Computed values

clean a-InGaZnO4 slab, surface Ga atom (bonded to 4 O, and to C of the adsorbate; 1.6 Å below the adsorbate-free surface's top heavy atom) beside intact adsorbed (3-dimethylaminopropyl)dimethylindium, coverage 0.86 per nm² by PBEsol ΔSCF on r2SCAN+rVV10 geometries (remark: its lab check passed, but had no case like this; one small patch, and a learned potential made the glass; partly dissociated, with a bond stretched by over 18%; at best metastable, as a reacted form is lower) → Ga 2p3/2 binding energy shift relative to the substrate peak -0.45 eV